| formula | case | method | remark | result |
|---|---|---|---|---|
| β-Si3N4(0001) with 6.0 F and 6.0 NH per nm² | etch step (*N)2(*NH)SiF + CF4(g) → (*N)2SiF2 + *NH(CF3) (CF4 breaking the Si-N back bond (to *NH)), 1.50 nm² cell | r2SCAN+rVV10 | - | final-state length of the newly formed Si–F bond 1.60 Å; final-state length of the newly formed N–C bond 1.44 Å |
| 4H-SiC(0001) slab whose top-layer Si atoms are each capped with a single H | etch step (*C)3Si• + CH3F(g) → (*C)3SiF + CH3(g) (the dangling bond taking F from CH3F), 0.98 nm² cell | r2SCAN+rVV10 | on the hexagonally stacked one of this polytype's two terraces | final-state length of the newly formed Si–F bond 1.61 Å |